Computed values

1. amorphous phase of In-Ga-Zn-O with 2:3:1 cation stoichiometry, O atom (bonded to 1 In and 2 Ga; 3.06 Å from the defect) at an O vacancy (charge 0; the missing O was bonded to 2 In, 1 Ga and 1 Zn; nearest metals Zn at 1.6 Å, Ga at 1.7 Å, In at 2.4 Å, In at 2.6 Å and In at 3.5 Å): LAK on r2SCAN geometries (remark: such values missed their lab check; a learned potential made the glass) ¹⁷O quadrupolar coupling constant C_Q 4.31 MHz
2. a layer of atomic N on the stepped Rh(211) surface, 9.9 N atoms/nm²: BEEF-vdW on rescaled rev-vdW-DF2 geometries (remark: the same calculation in rev-vdW-DF2 missed its lab check on pure metals; metastable, as a structure with two adatoms bonded lies lower) mean adsorption energy per N atom, N taken from gaseous NH₃ minus 3/2 H₂, negative if exothermic 1.06 eV
3. amorphous gallium zinc oxide with an atomic Ga:Zn ratio of 1:5, Zn atom (bonded to 4 O; 3.83 Å from the defect) at an O vacancy (charge 0; the missing O was bonded to 1 Ga and 3 Zn; nearest metals Ga at 1.4 Å, Zn at 1.7 Å, Zn at 2.0 Å, Zn at 2.3 Å and Zn at 3.4 Å): HSE06 on r2SCAN geometries (remark: such values missed their lab check; a learned potential made the glass) nuclear quadrupole coupling constant C_Q of ⁶⁷Zn 17.1 MHz
4. distorted, bare (100) slab of cubic TaN, N atom (bonded to 2 C and Sn; N-C 1.45 Å, N-Sn 2.07 Å) of intact adsorbed Sn(NMe2)4, adsorption density 0.65 nm⁻²: PBEsol ΔSCF on r2SCAN+rVV10 geometries (remark: its lab check passed, but had no case like this; the thin slab distorts; the surface is metastable, as it has a lower form; the slab is probably too thin, so it may be 0.4 eV off; at best metastable, as a reacted form is lower; the hole is probably overscreened in this small cell; a charge-transfer final state, so the main line may lie higher) BE(N 1s) relative to the Fermi edge with single-line experimental calibration 398.87 eV, EB(N 1s) − EB(substrate N 1s) 0.23 eV
5. bare rutile TiO2(110), ordered monolayer of the phosphonic acid C12H11O3P (R-PO(OH)2 → RPO3H* + H*, R = biphenyl-4-yl, H* on a surface anion), 2.61 molecules per nm², 1 per cell: BEEF-vdW on rev-vdW-DF2 geometries (remark: not checked against measurements; sensitive to the slab's thickness) energy of reaction per attached molecule starting from the unfunctionalised substrate and the gas (negative if downhill) -2.40 eV
6. amorphous In-Ga-Zn oxide (In:Ga:Zn = 2:1:3), H atom (of a hydroxyl; nearest O at 0.994 and 1.72 Å; its O has In at 2.15 Å (which has 6 O), In at 2.17 Å (5 O), In at 2.40 Å (6 O)) at interstitial H (charge +1; as a hydroxyl; nearest metals In at 2.6 Å, Ga at 2.6 Å, In at 2.7 Å, In at 3.1 Å and In at 3.2 Å): HSE06 on r2SCAN geometries (remark: such values missed their lab check, which had only other elements; a learned potential made the glass; includes a lasting rearrangement of the glass) ²H QCC (C_Q) 0.207 MHz, EFG asymmetry parameter η 0.06
7. α-AlF₃(11-20) slab, reaction Al* + TMEDA(g) → Al(TMEDA)* (TMEDA = tetramethylethylenediamine) at a top Al atom (originally bonded to 5 F), lateral cell area of 1.39 nm²: ωB97M-V//r2SCAN+rVV10 (remark: not checked against measurements) reaction energy for uptake of the ligand -3.14 eV
8. hexagonal La₂O₃, Al–vacancy complex (Al_{La}–V_{La}), charge -3, atom: Al with 4 O at 1.78 to 1.83 Å, part of the defect: PBEsol ΔSCF on r2SCAN geometries (remark: such values missed their lab check, which had only other elements) Al 2p XPS chemical shift vs. Al on the La site (q = 0) -0.44 eV
9. Si_Al defect near the interface between amorphous Al₂O₃ and the amorphous SiO₂ beneath it, 4.9 Å deep in the a-Al₂O₃ layer measured from interface 2, bonded to 5 O: HISS (remark: one site in one model; includes a wider rearrangement of the stack; not converged with the cell's size; the same calculation in HSE06 missed its lab check) U_eff (q = 0) -0.76 eV
10. α-Ga₂O₃ (R-3c), Si at an interstitial site, defect charge of +4: PBEsol (partly with r2SCAN force constants) + T-matrix (remark: not checked against measurements; the defect's scattering is probably a little low; a charged defect's resonance can depend on the cell's size) lowest resonance frequency in phonon scattering from the phase shifts, including broad resonances 3.1 THz
11. gaseous SnH3(OSiMe3), name: trihydrido(trimethylsiloxo)tin: binary-encounter-Bethe (BEB) theory on G0W0 levels//ωB97X-D3(BJ) (remark: not checked against measurements) electron energy E_max at peak ionization cross section 70 eV
12. substitutional Ag at the Ni site 5.0 Å below the Ni/Si-terminated NiSi(010) surface, axes chosen so that b < a < c: rev-vdW-DF2 vertical position of Ag above the clean surface's outermost atoms -4.92 Å, Δr(Ag) relative to the lattice site 0.07 Å, closest silver–silicon contact distance 2.43 Å, closest silver–nickel contact distance 2.68 Å, Bader effective charge of Ag -0.48 e, maximal displacement magnitude among host atoms 0.22 Å
13. amorphous phase of In-Ga-Zn-O with 5:1:6 cation stoichiometry, O atom (bonded to 1 In and 3 Zn; 3.03 Å from the defect) at interstitial H (charge -1; as a hydroxyl; nearest metals Zn at 2.3 Å, Zn at 2.6 Å, In at 2.7 Å, In at 2.9 Å and In at 2.9 Å): LAK on r2SCAN geometries (remark: such values missed their lab check; a learned potential made the glass; it may ionize in a larger cell; metals trap two of the electrons, and in HSE06 such forms are almost never as stable as charge +1; includes a lasting rearrangement of the glass) ¹⁷O quadrupolar coupling constant C_Q -2.29 MHz
14. (Sc, Cl)-codoped ZrO₂ in the antipolar Pbca structure (6.25% cation and 3.12% anion substitution, respectively), 0 GPa, Zr₃₀Sc₂O₆₂Cl₂ quasirandom supercell, single configuration: DFT (r2SCAN) (remark: not checked against measurements) shortest pseudocubic lattice parameter 5.070 Å, intermediate axis length of the pseudocubic unit cell 5.124 Å, maximum pseudocubic lattice parameter 5.296 Å
15. 4H-SiC, Al–Ge complex (Al_{Si}–Ge_{Si}), 4H polytype, charge 0, spin 1/2, on the hexagonal site of Si and the hexagonal site of Si, about C1 symmetry, nucleus: Si with 4 C at 1.87 to 1.90 Å, 1.87 Å from the atom with the most spin: DD-PBE0 on HSE06 geometries (remark: probably depends on the cell's size) net spin within the atom's Voronoi cell 0.008 electrons
16. Mo (Im-3m), cleavage through a sheet of Cr on Mo sites in the (100) plane, 2.52 Cr per nm² or 1 per 4 primitive cells of the plane, neutral cell, cut between atomic planes 1.58 Å apart: DFT (r2SCAN) (remark: r2SCAN probably overstates the clean faces' magnetism) cleavage stress σ at an opening of 0.25 Å (unrelaxed) 28.9 GPa, cleavage stress σ at an opening of 0.45 Å (unrelaxed) 38.0 GPa, cleavage stress σ at an opening of 0.65 Å (unrelaxed) 40.3 GPa, cleavage stress σ at an opening of 0.9 Å (unrelaxed) 37.5 GPa, cleavage stress σ at an opening of 1.4 Å (unrelaxed) 26.2 GPa